DFT results

- Pca21 ZrO2 with N replacing 3.12% of the anions and H replacing 3.12% of the anions, mechanically free, Zr32O60N2H2 cell, homogeneous polarization reversal along the pathway through the tetragonal polymorph: DFT (LDA) (remark: the same calculation in r2SCAN+rVV10 missed its lab check; real films switch at far lower fields) intrinsic switching field from the maximum slope of the energy path, forward 9.5 MV/cm, intrinsic coercive field from the maximum slope of the switching path, backward 9.5 MV/cm
- aqueous [Au(C2H3O2)(OH)]⁻, linear, singlet, ligand bound by 1 carboxyl O; ligand, in any protonation state: acetate: ωB97M-V/SMD//B3LYP-D4 with 12 explicit outer waters total IAO charge on the outer water molecules -0.36 e
- Mn-substituted InGaZnO4 (R3m, 11.1% of the In sublattice, 1.4×10²¹ cm⁻³), ordered uncharged dopants in a crystal with separate gallium and zinc layers, r2SCAN-optimized lattice of the undoped material, spin-orbit effects ignored: DFT-r2SCAN (remark: not checked against measurements) theoretical mean energy of the majority-spin in-gap impurity band above the valence band maximum 1.08 eV, theoretical low-energy edge of the spin-majority impurity band (IB) in the forbidden gap, measured from the VB top 1.03 eV, theoretical in-gap IB maximum, E_max − Ev (majority spin) 1.13 eV, in-gap impurity band filling (majority spin) 100 %, Mn-projected weight of the in-gap impurity band (majority spin) 55 %, projection of the spin-up (majority) in-gap impurity band onto the atoms adjacent to Mn 35 %
- rocksalt-structured AlN with 8.33% of its cation sites taken by In and 8.33% by Gd, unstressed, disorder represented by a single Al40In4Gd4N48 quasirandom cell: DFT (LDA) (remark: the same calculation in r2SCAN+rVV10 missed its lab check) ΔE relative to wurtzite 340.5 meV per formula unit
- 4H-silicon carbide, chlorine-on-carbon substitution next to a beryllium-on-silicon substitution (Cl_C–Be_Si), hexagonal (h) C site and quasicubic (k) Si site, spin moment 0 μB (q = +1) and 1 μB (q = 0), metastable at q = +1: DD-r2SCAN (+1/0) charge transition level above the VBM 2.64 eV, (+1/0) charge transition level below the CBM 0.86 eV
- SiO2 on (001) silicon, O atom (bonded to 2 Si at 1.59 to 1.63 Å with an angle of 143°; 3.9 Å from the defect's centre; 0.2 Å into the Si from the interface) at C on Si's site with added H (charge -1; 3.8 Å into the Si from the interface) in a stack: DFT-HSE06 (remark: one small model of the interface) O IAO charge (ground state) -0.93 e
- splitting of adsorbed SiI2 into adsorbed SiI and one iodine adatom on Si-terminated NbSi2(10-12) with silicon predeposited at an areal density of 15.6 atoms/nm², simulation cell of 1.53 nm² in the surface plane: r2SCAN+rVV10//rev-vdW-DF2 (remark: the same calculation in rev-vdW-DF2 missed its lab check on clean surfaces' barriers; the layer has a lower arrangement that the search missed; the surface itself rearranges; the layer is metastable; the clean surface's value is doubtful) transition-state energy relative to that on the clean surface, both referenced to the gas phase -0.18 eV
- La/Mo co-substituted Hf0.5Zr0.5O2 (monoclinic, P21/c) with cation fractions of 12.5% and 6.25%, respectively, unstressed, disorder represented by a single Hf13Zr13La4Mo2O64 quasirandom cell: DFT (LDA) (remark: not checked against measurements; the monoclinic phase is strongly distorted) mean electronic dielectric constant 5.35
- antiferrodistortive STO, cobalt-on-titanium substitution (Co_Ti), charge -1, spin 2, about C1 symmetry, nucleus: Ti with 6 O at 1.88 to 2.05 Å, 3.89 Å from the atom with the most spin: r2SCAN on HSE06 geometries (remark: not checked against measurements; the ground state is unsure; some of the distortion may be the host's own) CQ(⁴⁷Ti) 4.92 MHz
- aluminum antimonide in F-43m, substitutional C on the Sb site at the (111) intrinsic stacking fault, q = -1: HSE06 on r2SCAN geometries (VASP) (remark: not checked against measurements; uncertain by about 0.005 eV from the potential step across the fault) dopant segregation energy at the site closest to the fault plane, taken from the side of the polar fault with the lower dopant energy, negative values meaning segregation is favored 0.032 eV, dopant segregation energy at the most favorable site near the fault, taken from the side of the polar fault with the lower dopant energy, negative values meaning segregation is favored 0.010 eV
- MoS2 multilayer of 6 layers in the AbA BcB CaC BcB CaC AbA stacking order, stacking notation starts at the bottom, capitals mark anions: optB86b-vdW (remark: not checked against measurements; this method probably binds layers somewhat too strongly) interlayer binding energy per unit area per interface 25.23 meV/Å^2
- reaction Rh(acac)(cod)* → Rh(CH3C(O)CHC(CH2)O)(cod)* + H* on Rh(211) precovered with 7.9 NH per nm², 1.78 nm² cell, acac: acetylacetonate, cod: 1,5-cyclooctadiene: harmonic transition-state theory on optB88-vdW//rev-vdW-DF2 (remark: the same calculation in rev-vdW-DF2 missed its lab check on clean surfaces' barriers; any barrier to entering the layer is left out; may be too fast, as any rise to the separated fragments isn't counted) log10 of the reactive sticking coefficient at 300 °C, neglecting site blocking by the layer -2.1
- Pt at the coincidence interface of Mo(110) with Ti-terminated TiN(111), one solute atom per 0.98 nm², matched at 14:13 surface cells, rotated by 0.8°, TiN strained by 0.2% and -2.7%: DFT-r2SCAN (remark: not checked against measurements; an idealized interface, with no sites tried inside the TiN) min E_seg vs. substitutional solute in bulk Mo (E_seg < 0: segregation favored) -1.01 eV
- gas-phase dissociation VCp(OH) → V(OH) + Cp: r2SCAN-D4//ωB97X-D3(BJ) (remark: not checked against measurements) bond cleavage energy at 0 K 4.45 eV
- third intermediate in the aqueous cleavage of the Si-O bond of SiF3-OSn(OH)3 (a cluster model of a silicate of Sn) by HF, 3 further explicit waters, etchant at 1 mol/L, associative path; at this point: adduct: B3LYP-D4/C-PCM silicon–oxygen separation along the bond to the leaving group 1.819 Å
- otherwise clean InP(111)A (2×2), reaction AsH2C(CH3)3(g) + Cl* → AsHC(CH3)3* + HCl(g) (exchange with a surface group; the molecule's H atom bonds to the surface group's Cl atom, and the rest of the molecule stays on the surface) at a surface In atom, adjacent P-H group, surface supercell of 1.80 nm²: r2SCAN+rVV10 (remark: not checked against measurements) E_ads before reaction (negative = bound) -0.93 eV, energy of the separated products relative to the separated reactants 0.69 eV, energy of reaction from isolated reactants to adsorbed products, before any product desorbs 0.41 eV, energy of desorption of the gaseous product 0.27 eV